Crystal & Symmetry & Case & Method & Result \\
\hline
L12 PtNi3 & #221 & +3% axial strain in the [110] direction & PET-OMat-S (machine-learned potential) & volume 12 Å^3/atom \\
BaSr2Mg3O6 & C2 & +4.5% shear strain between [100] and [010] & DFT (r2SCAN) & directional harmonic mean hole mass ⟨1/m_h*⟩⁻¹ 2.918 m0; strain energy E_s 4.218 meV per atom; shear stress component 1.895 GPa \\
tetragonal Mg5Pd4Pt intermetallic & #123 & [100]–[001] shear strain: +3.38% & hybrid DFT (HSE06) & calculated energy band gap 0.0 eV \\
ZrAgGa & P63/mmc & on the lattice of ZrCuGa & DFT (r2SCAN) & calculated energy band gap 0.0 eV \\
tetragonal potassium niobium oxide (KNbO3) & #99 & - & DD-RSH-CAM & calculated energy band gap 3.8 eV \\
rhombohedral nickel sodium manganese oxide (NiNa2Mn2O6) & #146 & - & DFT-PBEsol & largest local spin magnetic moment μ_spin 2.684 μ_B \\
monoclinic Ti2WCr2Mo intermetallic & #12 & - & DFT (r2SCAN) & theoretical density 8.786 g/cm^3; average distance from each atom to its closest neighbor 2.631 Å; unit cell dimension a 8.741 Å; lattice constant b 4.925 Å; c 5.201 Å; conventional unit cell angle β 125.9 degrees \\
orthorhombic TaCuAl intermetallic & #74 & - & HISS & calculated energy band gap 0.0 eV \\